Computed values

- Sr₃Mg₄Ge₄ in Immm: r2SCAN calculated bandgap energy 0.00 eV